Calculated properties

We ran r2SCAN on NaZrPO5 (C2/c) (remark: without LO-TO splitting) and found that its top zone-centre optical mode is 1091 cm-1.
We ran HSE06 on PdAgSn4 (No. 123) and found that its average volume per atom is 24.1 Å³/atom.
We ran MS-PBEl on Ta2Pd (No. 140) and found that its enthalpy of formation is -0.14 eV per atom.
When Na2LaTlI6 (R3) is calculated with PBEsol, the average volume per atom is 41.6 Å³/atom.